1. amorphous HfO2 with 6.7 OH per nm², reaction O-H* + Hf(OtBu)4 → O-Hf(OtBu)3* + tBuOH (Hf(OtBu)4 = tetrakis(tert-butoxo)hafnium) at a full inhibitor layer of butanethiol (bound by BuSH + OH* → C4H9S* + H2O; 3.3 per nm²), 1.19 nm² cell, gas at 10 Pa: transition-state theory on ωB97M-V//r2SCAN+rVV10 (remark: not checked against measurements; a surface atom is drawn up, over an unknown barrier; an unconfirmed saddle; one patch of a glass that a learned potential made; with estimated vibrations) log10 of the reverse rate constant in s⁻¹ (250 °C) 9.0, log10 of the reaction probability per collision (250 °C) -13.8
2. amorphous SiO2 with 4.1 OH per nm², reaction SiMe(NMe2)3 → SiC7H21N3(H)* (in which the surface's O-H bond parts, with what it took from the surface in brackets; SiMe(NMe2)3 = tris(dimethylamino)(methyl)silane), 1.45 nm² cell, gas at 10 Pa: transition-state theory on HSE06-D3(BJ)//r2SCAN+rVV10 (remark: r2SCAN+rVV10 missed its lab check on sticking probabilities; one patch of a glass that a learned potential made; the reference surface relaxed to a lower form; the slab has a lower form) log10 of the reverse rate constant in s⁻¹ (250 °C) 9.7
3. bare (100) face of TiN, reaction [C6H6N]* + WCl5 → Cl* + [C6H6N]WCl4 at a full inhibitor layer of aniline (bound by aniline → C6H6N* + ½ H2; 4.5 per nm²), 1.78 nm² supercell, gas pressure 10 Pa: transition-state theory on rev-vdW-DF2//r2SCAN+rVV10 (remark: not checked against measurements; an inhibitor lifts off the surface, over an unknown barrier; from a constrained structure, not a true saddle; in the adsorbed product the ligand only bridges to the surface; with estimated vibrations) log10 of the reverse rate constant in s⁻¹ (400 °C) 11.2
4. a-Si₃N₄ with an areal density of 4.3 per nm² for NH₂ and 4.3 per nm² for NH, reaction N-H* + MoO2(acac)2 → N-MoO2(acac)* + Hacac (MoO2(acac)2 = bis(acetylacetonato)dioxomolybdenum) at a full inhibitor layer of acetic acid (bound by AcOH + NH2* → C2H3O2* + NH3; 4.3 per nm²), less one molecule per cell,, 1.16 nm² supercell, gas pressure 10 Pa: transition-state theory on HSE06-D3(BJ)//r2SCAN+rVV10 (remark: not checked against measurements; its edge-sharing tetrahedra may be unusually reactive; one patch of a glass that a learned potential made; the slab has a lower form; with estimated vibrations) log10 of the reverse rate constant in s⁻¹ (250 °C) 0.2, log10 of the reaction probability per collision (250 °C) -12.0
5. a-Al₂O₃ with a surface OH coverage of 7.2 per nm², reaction O-H* + Mo(NtBu)2(NMe2)2 → O-Mo(NtBu)2(NMe2)* + HNMe2 (Mo(NtBu)2(NMe2)2 = bis(tert-butylimido)bis(dimethylamido)molybdenum) at a full inhibitor layer of (dimethylamino)trimethylsilane (bound by SiMe3(NMe2) + H* → SiC3H9* + C2H7N; 2.7 per nm²), less one molecule per cell,, 1.11 nm² supercell, gas pressure 10 Pa: transition-state theory on ωB97M-V//r2SCAN+rVV10 (remark: not checked against measurements; a surface atom is drawn up, over an unknown barrier; from a constrained structure, not a true saddle; one patch of a glass that a learned potential made; the slab has a lower form; the true top may be higher; with estimated vibrations) log10 of the reverse rate constant in s⁻¹ (250 °C) 7.3
6. bare W(110), reaction HfCl4 → HfCl3* + Cl* at a full inhibitor layer of methanesulfonic acid (bound by MeSO3H → CH3SO3* + ½ H2; 6.1 per nm²), 1.48 nm² cell, gas at 10 Pa: transition-state theory on r2SCAN+rVV10 (remark: not checked against measurements; a product has no bond to the surface, and might desorb; an inhibitor lifts off the surface, over an unknown barrier; from a constrained structure, not a true saddle; includes a rearrangement of the surface; the inhibitors move aside, over an unknown barrier; with estimated vibrations) log10 of the reverse rate constant in s⁻¹ (250 °C) 5.8
7. clean Ru(0001) surface, reaction AlEt3 → AlEt2* + Et* (AlEt3 = triethylaluminium) at a full inhibitor layer of aniline (bound by aniline → C6H6N* + ½ H2; 1.9 per nm²), less one molecule per cell,, 1.57 nm² supercell, gas pressure 10 Pa: transition-state theory on r2SCAN+rVV10 (remark: not checked against measurements; an unconfirmed saddle; with estimated vibrations) log10 of the reverse rate constant in s⁻¹ (250 °C) 11.9, log10 of the forward rate per site in s⁻¹, ignoring the reverse reaction (250 °C) 4.3
8. clean Mo(110) surface, reaction [C4H9O3P]H* + MoO2Cl2 → [C4H9O3P]MoOCl2(OH)* at a full inhibitor layer of butylphosphonic acid (bound by BuPO3H2 → PC4H10O3* + ½ H2; 5.9 per nm²), 1.54 nm² supercell, gas pressure 10 Pa: transition-state theory on rev-vdW-DF2//r2SCAN+rVV10 (remark: not checked against measurements; a higher saddle may lie on the way; with estimated vibrations) log10 of the reverse rate constant in s⁻¹ (400 °C) -7.7, log10 of the reaction probability per collision (400 °C) -24.0